## InGaZnO4 quenched into the amorphous state at 270 K ps⁻¹, O atom (bonded to 1 In, 1 Ga and 2 Zn at 1.86 to 2.29 Å), undefected host, quenched structure no. 6
r²SCAN with semicore states results
remark: such values missed their lab check; a learned potential made the glass
quadrupole coupling C_Q of ¹⁷O: -3.22 MHz

## amorphous In-Ga-Zn-O (In:Ga:Zn = 2:2:1), O atom (bonded to 2 In and 1 Ga; 3.93 Å from the defect) at interstitial H (charge +1; as a hydroxyl; nearest metals Ga at 2.3 Å, Ga at 2.4 Å, Ga at 2.6 Å, Zn at 2.7 Å and In at 2.7 Å)
LAK on r²SCAN geometries results
remark: such values missed their lab check; a learned potential made the glass
quadrupole coupling C_Q of ¹⁷O: 5.18 MHz